Simulation summary

Calculations on the reaction C4H7O* + H2O → butanal + OH* at a full inhibitor layer of butanal (bound by butanal → C4H7O* + ½ H2; 5.6 per nm²) on TiN(100) (clean surface) (supercell area of 1.78 nm²) with r²SCAN+rVV10 (remark: this method missed its lab check on layers' densities and losses; other bonds change too) yield a ΔE, separated reactants → adsorbed products of -1.34 eV, a reaction energy to the fully separated products, referenced to the separated reactants of 0.07 eV and a gaseous product desorption energy of 1.40 eV.
With rev-vdW-DF2//r²SCAN+rVV10, we obtain for the reaction HfCl4 → HfCl3* + Cl* at a full inhibitor layer of 1-hexyne (bound by BuCCH + OH* → C6H9* + H2O; 5.0 per nm²), less one molecule per cell, on amorphous HfO$_{2}$ surface bearing 6.7 OH groups per nm² (supercell area of 1.19 nm²) (remark: not checked against measurements; one patch of a glass that a learned potential made) a ΔE, separated reactants → adsorbed products of -1.06 eV.